Simulation summary

[DFT (PBEsol)] C1 O1 Y1 in C2/m (remark: without LO-TO splitting): ω_max(Γ) = 1892 1/cm
[r2SCAN meta-GGA] Ni3 S1 in Cmcm, ε_biax = +3% in the (001) plane (remark: without LO-TO splitting): ω_max(Γ) = 416 1/cm
[DFT (PBEsol)] In1 Pd3 in Pm-3m (remark: without LO-TO splitting): ω_max(Γ) = 205 1/cm
[DFT (PBEsol)] As2 Cd1 P2 Pb1 Sr4 in Pm (remark: without LO-TO splitting): ω_max(Γ) = 302 1/cm